Within a collision-limit estimate on CCSD(T)//PBE0-D3(BJ), the gas-phase reaction Ti(GeH3)(NMe2)3 → Ti(NMe2)3 + GeH3 (remark: not checked against measurements) is found to have a log10 of an upper bound on the high-pressure rate constant in s⁻¹ (200 °C) of -10.4, a log10 of an upper bound on the high-pressure rate constant in s⁻¹ (300 °C) of -5.4 and a log10 of an upper bound on the high-pressure rate constant in s⁻¹ (400 °C) of -1.9. Within r²SCAN, Zr_i in monoclinic ZrO2 in P21/c (energetically preferred configuration in each charge state) (remark: not checked against measurements) is found to have a lowest principal value of the elastic dipole (positive if it expands the crystal) (charge +2, Fermi level at the valence band top) of 8.7 eV, a middle principal value of the elastic dipole (positive if it expands the crystal) (charge +2, Fermi level at the valence band top) of 22.4 eV and a highest principal value of the elastic dipole (positive if it expands the crystal) (charge +2, Fermi level at the valence band top) of 25.0 eV. the wet chemical oxidation of the Ge-Si bond in SiGe (cluster model Ge(SiH3)3-SiH3) by HO2⁻ in water (microsolvated by 3 additional H2O, c(etchant) = 1 mol/L, oxidation in multiple steps) was studied in ωB97M-V/SMD//B3LYP-D4 (remark: this method missed its lab check; no saddle was found, so a constrained structure stands in for it), where its Gibbs energy of the second transition state relative to the separated reactants (Ge-Si breaks, 25 °C) equals 2.2 kJ/mol. N2O adsorbed on Ru(0001) precovered with 1.3 hfac per nm² (1.59 nm² cell, hfac: hexafluoroacetylacetonate) was studied in optB88-vdW//rev-vdW-DF2 (remark: the same calculation in rev-vdW-DF2 missed its lab check on clean surfaces; an adsorbed state may be short-lived; the clean surface's cell may differ in width), where its change in adsorption energy from the clean surface (positive if weaker) equals 0.04 eV. Within transition-state theory on optB88-vdW//r²SCAN+rVV10, the reaction TiI4 → TiI3* + I* on bare TiN(100) (1.16 nm² cell, gas at 10 Pa) (remark: r2SCAN+rVV10 missed its lab check on sticking probabilities; the product can fall back, so it assumes a further step that takes 1 s) is found to have a log10 of the net rate per site in s⁻¹, ignoring competing reactions (150 °C) of -7.1, a log10 of the net rate per site in s⁻¹, ignoring competing reactions (250 °C) of -5.6, a log10 of the net rate per site in s⁻¹, ignoring competing reactions (350 °C) of -4.6 and a log10 of the net rate per site in s⁻¹, ignoring competing reactions (450 °C) of -3.8. Within r²SCAN on r²SCAN+rVV10 geometries, the reaction Na-O + H2O → Na-OH + H-O of one molecule with one Na-O bond in Na2Si2O5 glass (reaction at the bond whose TS lies lowest of those examined) (remark: barely checked against measurements; a learned potential made the glass; probably about 0.2 eV too low, to judge by coupled cluster on molecules; the search is unsure in glasses with a metal; not counting bonds whose product is barely a minimum) is found to have an activation barrier (from the molecule's lowest state beside the bond) of 0.53 eV. a bilayer of MoSSe (Se-Mo-S from the bottom) on WSe2 sliding from AbA BaB to AbA CbC stacking (stacking listed bottom to top, anions in uppercase, layers strained to a common in-plane lattice constant) was studied in DFT-LDA (remark: not checked against measurements; the LDA lacks long-range dispersion), where its interlayer binding energy (in AbA BaB stacking) equals 13.64 meV/Å². atomic S adsorbed on bare CoSi2(111), ending in a Si-Co-Si trilayer (coverage of 0.91 × 10¹⁴ cm⁻²) was studied in r²SCAN+rVV10 (remark: a bond of the surface opens), where its deformation energy of the surface equals 0.60 eV, its interaction energy of the deformed adsorbate and surface equals -5.51 eV, its nonlocal dispersion term of the adsorption energy equals -0.22 eV, its zero-point energy change on adsorption equals 0.04 eV and its highest harmonic wavenumber of the adsorbate equals 369 cm-1. Within one-shot HSE06 on r²SCAN+rVV10 orbitals and geometries, brookite TiO2(100) (Pbca, free-standing slab, 6 cation layers) (Miller indices referred to a 9.2 × 5.4 × 5.1 Å cell, 3 HF adsorbed per 28 Å² surface cell on each side) (remark: not checked against measurements; some molecules are loosely bound and turn easily; sensitive to the arrangement of H; one-shot gaps come out too wide in this compound; the k-mesh can miss a band edge) is found to have an electron affinity (from the bulk band edge, mean of both faces) of 4.44 eV. Within HSE06 ΔSCF on r²SCAN geometries, B on Ge's site next to P on Ge's site in diamond-cubic Ge in Fd-3m (at the measured lattice, charge 0, atom: B with 1 P at 2.06 Å and 3 Ge at 2.17 Å, part of the defect) (remark: such values missed their lab check, which had only other elements; one k-point can split like atoms by about 0.3 eV) is found to have a core-level B 1s binding-energy shift (relative to B on Ge's site at charge -1) of 0.69 eV. Within r²SCAN, polar orthorhombic Hf0.5Zr0.5O2 (No. 29) with 3.12% of the anions replaced by N and 1.56% of the O sites vacant to balance charge ((001) film, εxx = εyy = +2%, single SQS cell (Hf16Zr16O61N2)) (remark: not checked against measurements) is found to have a computed band gap (counting any defect levels) of 3.53 eV. Within PBEsol + Landauer transport, Ni-decorated Σ5 (310)[001] symmetric tilt GB in face-centred cubic Rh (substitutional solute on the Rh site, 1.09 atoms nm⁻²) (remark: the same calculation in r2SCAN missed its lab check on pure metals' clean boundaries; what a magnetic solute adds depends strongly on the functional; the functionals differ on the solute's moment; may not be converged; its magnetic state is unsure) is found to have a specific resistance of one spin channel alone (spin up) of 1.07 fΩ m² and a specific resistance of one spin channel alone (spin down) of 1.07 fΩ m². Cu_i in alpha-quartz SiO2 in P3221 (charge 0, spin 1/2, about C2 symmetry, nucleus: O with 2 Si at 1.60 to 1.71 Å, 2.5 Å from the atom with the most spin, mean of 2 alike) was studied in HSE (remark: this charge is never the stable one), where its isotropic ¹⁷O hyperfine coupling a equals -125 MHz, its axial ¹⁷O hyperfine coupling b (A∥ = a + 2b) equals -24.2 MHz, its quadrupole coupling eQVzz/h of ¹⁷O equals -4.66 MHz, its field-gradient asymmetry η equals 0.43, its net spin on the atom (in its Voronoi cell) equals 0.153 electrons and its net s spin on the atom (in its PAW sphere) equals 0.014 electrons. the gas-phase reaction Si(nPr)(OMe)3 + NH3 → Si(NH2)(OMe)3 + C3H8 was studied in PBE0-D3(BJ), where its reaction enthalpy at 298 K equals -62.4 kJ/mol and its reaction entropy at 298 K and 1 bar equals 19 J/(mol K). Cu(111) under a methylated silica monolayer that faces it with 4 Si–H groups per Si8O12 cell (low-k dielectric model) was studied in RPA (remark: not checked against measurements; an idealized interface; sensitive to the k-points), where its work of adhesion equals 0.092 J/m². LaPtAl in Pnma (r2SCAN structure, axes b < a < c) was studied in r²SCAN, where its ballistic conductance per area (across the (111) plane) equals 0.262 ×10¹⁵ S/m². Within r²SCAN+rVV10, H on Se's site in wurtzite CdSe in P63mc is found to have a Bader charge of the H atom (defect charge +1) of -0.40 e. The reaction Hf(CH3)* + F* + Al(CH3)3(g) → Hf(CH3)2* + AlF(CH3)2(g) at a top Hf atom (originally bonded to 6 F) on amorphous HfF4 (1.39 nm² cell) was studied in HSE06-D3(BJ)//r²SCAN+rVV10 (remark: not checked against measurements; one site of one small amorphous model), where its reaction energy of the ligand's uptake equals 0.21 eV. Within r²SCAN+rVV10, a full inhibitor layer of FC6H4NH2 (bound by FC6H4NH2 + OH* → C6H5NF* + H2O) on a-Al2O3 with a surface OH coverage of 7.2 per nm² (surface cell area 1.11 nm², 3.6 molecules nm⁻²) (remark: one patch of a glass that a learned potential made; some protons have moved; the full layer is unfavourable at 200 °C and 100 Pa; the slab has a lower form) is found to have a mean length of the N-Al bonds to the surface of 1.95 Å, a mean Bader charge of a molecule's largest adsorbed fragment of -0.63 e and a change in the cell's dipole moment from the uninhibited surface (positive if its positive end points outward) of -0.40 e Å. Within r²SCAN molecular dynamics, a recoiling Al atom in AlN in P63mc (wurtzite structure, bonded to 4 N, 192-atom cell at 0 K, kicked about 3° off the line of one of its bonds, towards that neighbour, 3° from pointing at a bonded neighbour, 108° from the c axis, on a line that passes 0.1 Å from the N atom 1.9 Å ahead) (remark: not checked against measurements) is found to have an energy stored in the relaxed damage (after a recoil of 20.6 eV) of 8.74 eV. An O atom (bonded to 4 Zn; 3.45 Å from the defect) at an O vacancy holding one H (charge +1; as H on metal; the missing O was bonded to 4 Zn; nearest metals Zn at 1.7 Å, Zn at 2.0 Å, Zn at 2.4 Å, Zn at 2.6 Å and Zn at 3.4 Å) in In-Zn-O in the amorphous phase (In:Zn at. ratio 1:3) was studied in HSE06 on r²SCAN geometries (remark: such values missed their lab check; a learned potential made the glass; includes a lasting rearrangement of the glass), where its quadrupole coupling C_Q of ¹⁷O equals -2.10 MHz. Within r²SCAN, a W_Hf-H_i pair in m-HfO2 (charge -1, C1 symmetry, local vibrational mode: the 2nd highest of 2, a bend or wag of H across its bond to W) is found to have an isotope shift of the harmonic wavenumber (D in place of the defect's H) of -334.7 cm-1 and a harmonic H/D wavenumber ratio (D in place of the defect's H) of 1.377. an O vacancy in amorphous InGaZnO4 (cooled at 270 K/ps) (mean over 3 sites with 2 In + 1 Ga around the O site) was studied in HSE (remark: a learned potential made the glass; not checked against measurements), where its lowest single-hop barrier (charge +2, the vacancy moves) equals 0.82 eV. Within rev-vdW-DF2, an ordered monolayer of the phosphonic acid C2H7O3P (R-PO(OH)2 → RPO3H* + ½ H2, R = ethyl) on bare Co(0001) (4.76 molecules per nm², 1 per cell) (remark: not checked against measurements) is found to have a reaction energy per molecule (from the uncoated surface and the gas, negative if favourable) of -1.83 eV, a reaction energy per area (from the uncoated surface and the gas, negative if favourable) of -8.7 eV/nm² and a work function of the uncoated surface of 5.23 eV. Within ωB97X-D3(BJ), the gas-phase ligand exchange Rh(acac)(cod) + SiH2Cl2 → Rh(cod)Cl + SiH2ClOC(CH3)(CHC(CH3)(O)) (acac: acetylacetonate, cod: 1,5-cyclooctadiene) is found to have an activation entropy at 298 K and 1 bar (from separated reactants, singlet path) of -184.9 J/(mol K) and a zero-point contribution to the activation enthalpy (from separated reactants, singlet path) of 3.3 kJ/mol. the aqueous cleavage of the Si-O bond of SiH(SiH3)2-OH (a cluster model of silicon) by HF with H3O⁺ (reactants plus 3 explicit H2O, preformed etchant complex conc. 1 M, associative mechanism) was studied in PBE0-D3(BJ)/SMD//B3LYP-D4 (remark: this method missed its lab check; no saddle was found, so a constrained structure stands in for it), where its Gibbs energy of the second transition state relative to the separated reactants (Si-O breaks, 25 °C) equals 36.4 kJ/mol. Within r²SCAN, an adsorbed Cu atom on fcc-Cu(311) (ideal, unreconstructed surface) (remark: not checked against measurements) is found to have a Vineyard attempt frequency (across [0-11]) of 55 THz and a magnitude of the saddle's imaginary frequency (across [0-11]) of 2.0 THz. the reaction Co(SiH3)(g) + e⁻ → Co⁺(g) + SiH3⁻(g) + e⁻ was studied in r²SCAN-D4//ωB97X-D3(BJ) (remark: not checked against measurements), where its thermochemical threshold energy at 0 K equals 9.11 eV. Within PW6B95-D3(BJ)//ωB97X-D3(BJ), the gas-phase reaction HfI4 + Si(OH)(OSiH3)3 → Hf(OH)I3 + SiI(OSiH3)3 (second reactant: a molecular model of a lone silanol; surface modeled: silica) (remark: not checked against measurements) is found to have a reaction enthalpy at 298 K of 31.9 kJ/mol. Within ωB97M-V/C-PCM//B3LYP-D4 with no outer waters, the aqueous equilibrium [SbF3(OH)]⁻ + HF ⇌ [SbF4(H2O)]⁻ (remark: not checked against measurements, and ωB97M-V/SMD's mean absolute error on binding constants is 8.1 log units) is found to have a log10 of the equilibrium constant at 25 °C of 4.0. Within HSE06 on r²SCAN+rVV10 geometries, wz-GaN with a cation-site In concentration of 8.33% (cell relaxed to zero stress, single Ga44In4N48 SQS, lowest-energy polarization inversion path found with no imposed uniformity, 48 f.u.) is found to have a computed band gap (at the transition state) of 2.79 eV. An In atom (neighbours O at 2.05, 2.10, 2.12, 2.18 and 2.27 Å; nearest metal Ga at 3.00 Å; 4.24 Å from the defect) at an O vacancy (charge +1; the missing O was bonded to 3 Ga; nearest metals Ga at 1.8 Å, Ga at 2.2 Å, Ga at 2.4 Å, Ga at 3.4 Å and Ga at 3.5 Å) in amorphous In-Ga oxide (In:Ga = 1:5) was studied in LAK on r²SCAN geometries (remark: a learned potential made the glass; this form is never the stable one in HSE06), where its net s spin on the atom (in its PAW sphere) equals -0.001 electrons, its net p spin on the atom (in its PAW sphere) equals -0.001 electrons and its net d spin on the atom (in its PAW sphere) equals 0.000 electrons.